formula  symmetry  functional  remark  ratio of bulk to shear moduli (K/G)  longitudinal sound velocity [km s⁻¹]  speed of sound (transverse waves) [km s⁻¹]  mean sound velocity v$_m$ [km s⁻¹]  Debye temp. [K]  κ$_L$,min [W/(m·K)]
tetragonal V$_5$W$_4$Ru  P4/mmm, No. 123  DFT (r2SCAN)  metallic, and in good metals electrons carry most of the heat  2.98  5.47  2.64  2.96  364  1.0
triclinic C$_3$H$_{14}$FInN$_2$O$_6$P$_2$  P-1, No. 2  r2SCAN+rVV10  -  2.49  4.43  2.27  2.54  366  1.2